Calculated properties

DFT (r2SCAN) predicts that monoclinic La4IrSb [P21/m] has a ⟨V_Bader⟩(La) of 29.1 Å³, a ⟨V_Bader⟩(Ir) of 35.0 Å³ and a ⟨V_Bader⟩(Sb) of 45.5 Å³.
DFT (r2SCAN) gives hexagonal CaLa5 [P-62m] a ⟨V_Bader⟩(Ca) of 19.0 Å³ and a ⟨V_Bader⟩(La) of 42.6 Å³.
DFT (r2SCAN) gives CsV4S8 [C2] a ⟨V_Bader⟩(Cs) of 39.2 Å³, a ⟨V_Bader⟩(V) of 8.9 Å³ and a ⟨V_Bader⟩(S) of 26.4 Å³.
DFT (r2SCAN) gives cubic BaAlF6 [Fm-3m] a ⟨V_Bader⟩(Ba) of 26.7 Å³, a ⟨V_Bader⟩(Al) of 3.0 Å³ and a ⟨V_Bader⟩(F) of 16.9 Å³.
DFT (r2SCAN) gives orthorhombic Ca6Zn2Ga [Immm] a ⟨V_Bader⟩(Ca) of 19.5 Å³, a ⟨V_Bader⟩(Zn) of 47.8 Å³ and a ⟨V_Bader⟩(Ga) of 59.9 Å³.
DFT (r2SCAN) predicts that tetragonal CoAu8 [I4/mmm] has a ⟨V_Bader⟩(Co) of 11.4 Å³ and a ⟨V_Bader⟩(Au) of 17.7 Å³.
DFT (r2SCAN) predicts that trigonal Sr3Fe(CN)3 [P-3] has a ⟨V_Bader⟩(Sr) of 19.1 Å³, a ⟨V_Bader⟩(Fe) of 20.2 Å³, a ⟨V_Bader⟩(C) of 12.2 Å³ and a ⟨V_Bader⟩(N) of 20.4 Å³.
DFT (r2SCAN) predicts that CoIr5Ga4 [P4/mmm] has a ⟨V_Bader⟩(Co) of 9.6 Å³, a ⟨V_Bader⟩(Ir) of 17.7 Å³ and a ⟨V_Bader⟩(Ga) of 9.6 Å³.
r2SCAN+rVV10 predicts that trigonal U2H2IBr3 [P3m1] has a ⟨V_Bader⟩(U) of 20.7 Å³, a ⟨V_Bader⟩(H) of 7.6 Å³, a ⟨V_Bader⟩(I) of 40.7 Å³ and a ⟨V_Bader⟩(Br) of 34.4 Å³.
DFT (r2SCAN) gives monoclinic Co3CrS4 [Cm] a ⟨V_Bader⟩(Co) of 12.4 Å³, a ⟨V_Bader⟩(Cr) of 9.9 Å³ and a ⟨V_Bader⟩(S) of 24.5 Å³.
r2SCAN+U+rVV10 predicts that trigonal FeNpI6 [P-31m] has a ⟨V_Bader⟩(Fe) of 13.1 Å³, a ⟨V_Bader⟩(Np) of 21.1 Å³ and a ⟨V_Bader⟩(I) of 46.9 Å³.
r2SCAN+rVV10 gives monoclinic Ce2OBr3 [C2/m] a ⟨V_Bader⟩(Ce) of 21.8 Å³, a ⟨V_Bader⟩(O) of 14.4 Å³ and a ⟨V_Bader⟩(Br) of 35.2 Å³.